## SrYb3O4 (space group Pm-3m)
r2SCAN results
calculated density: 9.59 g/cc
energy relative to competing phases: 63 meV/atom
atomisation energy per atom: 5.47 eV per atom

## NaCdAuO2 (space group C2/m)
r²SCAN+rVV10 results
calculated density: 8.52 g/cc
energy relative to competing phases: 19 meV/atom
atomisation energy per atom: 3.47 eV per atom

## (N4H4)(Cl2)2 (space group #2)
r²SCAN+rVV10 results
calculated density: 1.92 g/cc
atomisation energy per atom: 2.87 eV per atom

## TlScSe2 (space group #194)
r2SCAN results
calculated density: 6.40 g/cc
energy relative to competing phases: 24 meV/atom
atomisation energy per atom: 4.22 eV per atom

## Ti2Fe4Zn (space group #191)
r2SCAN results
calculated density: 6.70 g/cc
energy relative to competing phases: 132 meV/atom
atomisation energy per atom: 4.28 eV per atom
DOS at the Fermi level: 0.63 per eV per atom

## NiCoS4 (space group #10)
r2SCAN results
calculated density: 4.53 g/cc
energy relative to competing phases: 19 meV/atom
atomisation energy per atom: 3.96 eV per atom
DOS at the Fermi level: 0.22 per eV per atom

## MnMo2O7 (space group #12)
r²SCAN+U results
calculated density: 3.85 g/cc
energy relative to competing phases: 73 meV/atom

## BaSrMn3As4 (space group #44)
r2SCAN results
calculated density: 5.41 g/cc
energy relative to competing phases: 23 meV/atom
atomisation energy per atom: 3.72 eV per atom

## Cs2La2CoS5 (space group #160)
r²SCAN+rVV10 results
calculated density: 4.34 g/cc
energy relative to competing phases: 80 meV/atom
atomisation energy per atom: 4.81 eV per atom

## Pt5Si2 (space group #71)
r2SCAN results
calculated density: 15.52 g/cc
atomisation energy per atom: 6.07 eV per atom
DOS at the Fermi level: 0.278 per eV per atom

## CuMn2O4 (space group P2/m)
r²SCAN+rVV10 results
calculated density: 4.60 g/cc
energy relative to competing phases: 65 meV/atom
atomisation energy per atom: 4.92 eV per atom
experimental value: CuMn2O4 (Fd-3m): density 5.01 g/cm³

## LuHfHO3 (space group #160)
r2SCAN results
calculated density: 10.06 g/cc
energy relative to competing phases: 66 meV/atom